Calculated properties

Tl2SnTe5 (Fmmm), Sb-for-Te substitution (Sb_{Te}) (4-fold site), 1 of 20 replaced by HISS (remark: doubtful: the k-mesh, or the interpolation on it, may be too coarse) => calculated maximum gap around the Fermi energy 0.313 eV, calculated energy separation between the highest filled and lowest empty states 0.313 eV [lab value: undoped Tl2SnTe5 (phase not stated): band gap 0.25 eV (Seebeck curve shape)]